At the harmonic transition-state theory on rev-vdW-DF2 level, the reaction Co(acac)2* → Co(CH3C(O)CHC(CH2)O)(acac)* + H* on Si-terminated CoSi2(111) precovered with 4.7 I per nm² (1.49 nm² cell, acac: acetylacetonate) (remark: this method missed its lab check on clean surfaces' barriers; the layer rearranges into a higher form than its reference, and a lower one may exist; may be too fast, as any rise to the separated fragments isn't counted) shows a log10 k_fwd (s⁻¹) at 200 °C of 6.3, a log10 k_fwd (s⁻¹) at 300 °C of 7.1, a log10 k_fwd (s⁻¹) at 400 °C of 7.7 and a log10 of the unblocked reaction probability per gas-surface encounter at 300 °C (no blocking by the layer) of -3.9.

At the hybrid DFT (HSE06) level, Cu on Mg's site in Mg3CdTe4 (space group P-43m) (an ordered alloy) (remark: a charge may not be stable; this method missed its lab check) shows a maximum stable charge state, q_max of 1 e.

At the TASK level, a Si vacancy with added H near the interface of SiO2 on Si(001) (model 3) (3.4 Å into the Si from interface 1) (remark: one site in one model; includes a wider rearrangement of the stack; its rebonding leaves an atom further out short of a bond; the same calculation in HSE06 missed its lab check) shows an ε(0/-1) − E_VBM, Si of 0.49 eV.

According to rev-vdW-DF2, the band of the torsion of OH bonded to Si (mixed with the torsion of OH bonded to B; one mode per cell) at the reacting site before the step B-O-H* + HfCl4 → B-O-HfCl3* + HCl (earlier: BCl3 binds at O-H and loses Cl as HCl, then H2O replaces the grafted group's Cl with OH, releasing HCl (twice)) on α-cristobalite SiO2(101) with 4.9 single silanols per nm² (1.6 nm² cell) (remark: such values missed their lab check in r2SCAN+rVV10) has a harmonic frequency ω of 544 cm-1.

At the DFT-PBEsol level, zinc blende GaN with Cr on 8.33% of the cation sites (stress-free, one quasi-random Ga44Cr4N48 cell) (remark: not checked against measurements) shows a lattice parameter a of 4.498 angstrom.

At the BEEF-vdW on rev-vdW-DF2 geometries level, an ordered monolayer of C6H6O (R-OH → RO* + ½ H2, R = phenyl) on bare Ta(110) (remark: not checked against measurements; a small difference, which magnifies errors; at one density or more, a ring has leant over, and binds through its carbons) shows a ΔE per added molecule (3.72 → 4.35 molecules/nm², ΔE < 0 favorable) of -0.6 eV and a ΔE per added molecule (4.35 → 5.21 molecules/nm², ΔE < 0 favorable) of -1.0 eV.

According to one-shot HSE06 on r²SCAN+rVV10 orbitals and geometries, a T-phase (P42/nmc) Hf0.5Zr0.5O2 (101) film with 6 layers of metal ions and vacuum on both sides (indexed on a 3.6 × 3.6 × 5.2 Å cell, Hf and Zr in alternate planes, with 2 H2O taken up on each face, doped with 2 La for Hf and 1 O vacancy per 45 Å² cell, dopants in the second cation layer at the face with the higher vacuum level before doping) (remark: not checked against measurements; sensitive to the arrangement of H; the k-mesh can miss a band edge) has an ionization potential, face with the higher vacuum level before doping of 7.60 eV, an ionization energy of the face with the lower pre-doping vacuum level of 6.69 eV, an electron affinity at the face with the higher vacuum level before doping of 2.74 eV, a χ at the face whose vacuum level was lower before doping of 1.83 eV and a theoretical VBM–CBM gap (counting any surface states) of 4.86 eV.

At the r²SCAN+rVV10//rev-vdW-DF2 level, the RuH(PF3)4* fragmentation step giving RuH(PF3)3* + PF3* on a RuAl(110) slab with an Al/Ru mixed termination (remark: the same calculation in rev-vdW-DF2 missed its lab check; a lower path, on which other bonds change too, may exist; the slab's lower magnetic state isn't used) shows an intrinsic activation energy of the surface step, from the adsorbed reactant of 0.45 eV.

According to r²SCAN on r²SCAN+rVV10 geometries, a free-standing (001) film of 6 cation layers cut from polar orthorhombic (Pca21) Hf0.5Zr0.5O2 (polar axis c, Hf and Zr in alternate planes, 1×2 cell, with 2 × (OH⁻ added on the positive face and H⁺ added on the negative face), doped with 2 Ga for Hf and 1 O vacancy per 53 Å² cell, dopants in the outermost cation layer at the polarization's positive face) (remark: the same calculation in r2SCAN+rVV10 missed its lab check; the doped film is only metastable with the dopants in the middle; includes a lasting rearrangement of the host with the dopants in the middle; includes a rearrangement of a face with the dopants in the middle) has a segregation energy of Ga from the film's middle, negative if favorable of -0.603 eV per Ga.

At the ωB97M-V/SMD//B3LYP-D4 with 12 explicit outer waters level, the aqueous-phase conversion of [Sr(NO3)(H2O)8]⁺ to [Sr(NO3)(OH)(H2O)6] with release of H2O and H⁺ (ligand, in any protonation state: nitrate) (remark: this method missed its lab check; the method's mean absolute error on like measurements is 1.6 log units) shows an acid dissociation exponent at 25 °C of 13.5 and a standard Gibbs energy of reaction (Δ_rG°) at 25 °C of 77.1 kJ/mol.

At the rev-vdW-DF2 level, the band of the bend of CH bonded to two C and Cu (the 5th highest in wavenumber of 8 such; one mode per cell) at the reacting site after the step RuCp2 → Ru(C5H5)* + C5H5* on pristine Cu(111) slab (0.9 nm² cell) (remark: not checked against measurements; the product may have lower forms) shows an IR band intensity per simulation cell (electric field along the surface normal) of 0.0 km/mol.

According to LAK on r²SCAN geometries, an O atom (bonded to 3 In and 1 Ga at 1.88 to 2.34 Å) in amorphous InGaO_x (In/Ga = 2/1) (defect-free, quenched sample 4) (remark: such values missed their lab check; a learned potential made the glass) has a C_Q(¹⁷O) of -2.38 MHz.

At the hybrid DFT (HSE06) level, Au on Si's site in 4H-SiC (space group P63mc) (4H polytype, charge -1, spin 1, on the hexagonal site of Si, about Cs symmetry, nucleus: C with 3 Si at 1.82 to 1.85 Å and 1 Au at 2.13 Å, 2.13 Å from the atom with the most spin) (remark: the ground state is unsure) shows a principal ¹³C hyperfine coupling constant of smallest magnitude of 1.98 MHz, a ¹³C hyperfine principal value A_2 (intermediate in magnitude) of 5.68 MHz, a principal ¹³C hyperfine coupling constant of largest magnitude of 44.6 MHz and a core spin-polarisation contribution to the ¹³C Fermi contact term of -17.7 MHz.

At the LAK + defect scattering theory level, one added atom of lutetium in cubic Al2 Lu1 (space group Fd-3m) (having taken the site of one Al, which it pushed off) (remark: not checked against measurements; less reliable, as a host atom has left its site) shows a specific residual resistivity (dilute limit) of 50.1 μΩ cm per at.%.

At the HSE06-D3(BJ)//r²SCAN+rVV10 level, the etch step (*N)3Si(OH) + H2O(g) + H2O(g) → (*N)2Si(OH)2 + *NH + H2O(g) (H2O breaking the Si-N back bond, with a second H2O as the proton's relay) on non-crystalline Si3N4 with surface concentrations [NH2] = 4.3 nm⁻² and [NH] = 4.3 nm⁻² (at the Si that starts bonded to O at 1.65, N at 1.74, N at 1.75 and N at 1.77 Å, whose 1.75 Å bond breaks, 1.16 nm² cell) (remark: r2SCAN+rVV10 missed its lab check on barriers; a lower path may exist; its edge-sharing tetrahedra may be unusually reactive; one patch of a glass that a learned potential made; one site of one small amorphous model; the surface is metastable, as it has a lower form) shows a forward barrier from the adsorbed state of 3.00 eV, a ΔE‡ measured from the separated reactants of 1.79 eV and an energy barrier for the back reaction from the adsorbed product complex of 2.84 eV.

At the LAK on r²SCAN geometries level, an O atom (bonded to 4 Zn; 3.28 Å from the defect) at an O vacancy holding two H (charge +2; as one H on metal and a hydroxyl; the missing O was bonded to 1 In and 3 Zn; nearest metals In at 1.9 Å, Zn at 2.2 Å, Zn at 2.2 Å, Zn at 2.3 Å and In at 3.3 Å) in amorphous InZnO_x (In/Zn = 1/3) (remark: such values missed their lab check; a learned potential made the glass) shows a C_Q(¹⁷O) of 1.23 MHz.